Q: What does MACE-MPA-0 (machine-learned potential) give for P substituting for As in Ca4BiAs in I4mm (1 in 5)?
A: The substitution energy E$_{sub}$ is 0.25 eV.

Q: What does rVV10 give for P substituting for O in IrO2 in P42/mnm (1 in 16) (remark: doubtful: it includes the strain energy of another functional's geometry)?
A: The substitution energy E$_{sub}$ is 2.35 eV.

Task: estimate the PET-OMat-S (machine-learned potential) result for P substituting for Se (next to 2 Mo and 1 W) in a sheet of WMoSe4 (1 in 24).
Answer: substitution energy E$_{sub}$ 0.84 eV

Task: estimate the MACE-MPA-0 (machine-learned potential) result for a Se$_{As}$ center in CuAu-I ordered InGaAs$_{2}$ (sublattice concentration 1/16).
Answer: substitution energy E$_{sub}$ -0.18 eV